Simulation summary

Calculations on the Zn vacancy (VZn) in ZnBeSi2N4 (#82) with HSE06 hybrid DFT yield a (+1/0) CTL above the VBM of 1.14 eV, a donor ionization energy (+1/0) of 3.65 eV, an acceptor ionization energy (0/−1) of 1.16 eV, a (0/−1) CTL below the CBM of 3.63 eV, a (−1/−2) CTL above the VBM of 1.94 eV and a (−1/−2) CTL below the CBM of 2.84 eV.